At the scalar-relativistic r2SCAN level, an isolated pair of neutral Cl and Au atoms (lowest electronic state found, classical scattering by the repulsive part of the potential, Au striking Cl at rest, by laboratory energy) (remark: not checked against measurements) shows a nuclear stopping cross section at 656 eV of 704 eV Å², a nuclear stopping cross section at 1967 eV of 1340 eV Å², a nuclear stopping cross section at 6556 eV of 2470 eV Å² and a nuclear stopping cross section at 19669 eV of 3800 eV Å².

According to scalar-relativistic r2SCAN, a pair of neutral Cr and I atoms in vacuum (classical trajectories on the repulsive branch of the lowest potential curve found, I impinging on stationary Cr, laboratory impact energy) (remark: not checked against measurements) has a nuclear stopping cross section at 344 eV of 666 eV Å², a nuclear stopping cross section at 1032 eV of 1230 eV Å², a nuclear stopping cross section at 3441 eV of 2120 eV Å² and a nuclear stopping cross section at 10322 eV of 3310 eV Å².

At the scalar-relativistic r2SCAN level, an isolated pair of neutral K and Sn atoms (lowest electronic state found, classical scattering by the repulsive part of the potential, K striking Sn at rest, by laboratory energy) (remark: not checked against measurements) shows a nuclear stopping cross section at 133 eV of 232 eV Å², a nuclear stopping cross section at 399 eV of 406 eV Å², a nuclear stopping cross section at 1329 eV of 696 eV Å² and a nuclear stopping cross section at 3988 eV of 1030 eV Å².

At the scalar-relativistic r2SCAN level, a pair of neutral N and Fe atoms in vacuum (classical trajectories on the repulsive branch of the lowest potential curve found, Fe impinging on stationary N, laboratory impact energy) (remark: not checked against measurements) shows a nuclear stopping cross section at 499 eV of 290 eV Å², a nuclear stopping cross section at 1496 eV of 528 eV Å², a nuclear stopping cross section at 4987 eV of 868 eV Å² and a nuclear stopping cross section at 14961 eV of 1090 eV Å².

At the scalar-relativistic r2SCAN level, a pair of neutral He and Ir atoms in vacuum (classical trajectories on the repulsive branch of the lowest potential curve found, He impinging on stationary Ir, laboratory impact energy) (remark: not checked against measurements) shows a nuclear stopping cross section at 102 eV of 6.81 eV Å², a nuclear stopping cross section at 306 eV of 11.1 eV Å², a nuclear stopping cross section at 1021 eV of 16.2 eV Å² and a nuclear stopping cross section at 3062 eV of 19.6 eV Å².

According to scalar-relativistic r2SCAN, a pair of neutral Ti and Sr atoms in vacuum (classical trajectories on the repulsive branch of the lowest potential curve found, Ti impinging on stationary Sr, laboratory impact energy) (remark: not checked against measurements) has a nuclear stopping cross section at 155 eV of 292 eV Å², a nuclear stopping cross section at 464 eV of 530 eV Å², a nuclear stopping cross section at 1546 eV of 913 eV Å² and a nuclear stopping cross section at 4639 eV of 1330 eV Å².

According to scalar-relativistic r2SCAN, a pair of neutral C and Kr atoms in vacuum (classical trajectories on the repulsive branch of the lowest potential curve found, C impinging on stationary Kr, laboratory impact energy) (remark: not checked against measurements) has a nuclear stopping cross section at 114 eV of 64.7 eV Å², a nuclear stopping cross section at 343 eV of 107 eV Å², a nuclear stopping cross section at 1143 eV of 158 eV Å² and a nuclear stopping cross section at 3430 eV of 201 eV Å².

According to scalar-relativistic r2SCAN, a pair of neutral Rb and Au atoms in vacuum (classical trajectories on the repulsive branch of the lowest potential curve found, Au impinging on stationary Rb, laboratory impact energy) (remark: not checked against measurements) has a nuclear stopping cross section at 330 eV of 721 eV Å², a nuclear stopping cross section at 991 eV of 1410 eV Å², a nuclear stopping cross section at 3305 eV of 2710 eV Å² and a nuclear stopping cross section at 9914 eV of 4450 eV Å².

According to scalar-relativistic r2SCAN, an isolated pair of neutral Mg and Cu atoms (lowest electronic state found, classical scattering by the repulsive part of the potential, Cu striking Mg at rest, by laboratory energy) (remark: not checked against measurements) has a nuclear stopping cross section at 361 eV of 406 eV Å², a nuclear stopping cross section at 1084 eV of 726 eV Å², a nuclear stopping cross section at 3615 eV of 1160 eV Å² and a nuclear stopping cross section at 10844 eV of 1590 eV Å².

At the scalar-relativistic r2SCAN level, a pair of neutral Hf and Os atoms in vacuum (classical trajectories on the repulsive branch of the lowest potential curve found, Os impinging on stationary Hf, laboratory impact energy) (remark: not checked against measurements) shows a nuclear stopping cross section at 207 eV of 509 eV Å², a nuclear stopping cross section at 620 eV of 1060 eV Å², a nuclear stopping cross section at 2066 eV of 2180 eV Å² and a nuclear stopping cross section at 6197 eV of 3910 eV Å².

According to scalar-relativistic r2SCAN, a pair of neutral F and Tc atoms in vacuum (classical trajectories on the repulsive branch of the lowest potential curve found, F impinging on stationary Tc, laboratory impact energy) (remark: not checked against measurements) has a nuclear stopping cross section at 119 eV of 86.7 eV Å², a nuclear stopping cross section at 358 eV of 159 eV Å², a nuclear stopping cross section at 1194 eV of 278 eV Å² and a nuclear stopping cross section at 3582 eV of 384 eV Å².

At the scalar-relativistic r2SCAN level, a pair of neutral Cu and Br atoms in vacuum (classical trajectories on the repulsive branch of the lowest potential curve found, Cu impinging on stationary Br, laboratory impact energy) (remark: not checked against measurements) shows a nuclear stopping cross section at 180 eV of 321 eV Å², a nuclear stopping cross section at 539 eV of 620 eV Å², a nuclear stopping cross section at 1795 eV of 1170 eV Å² and a nuclear stopping cross section at 5386 eV of 1800 eV Å².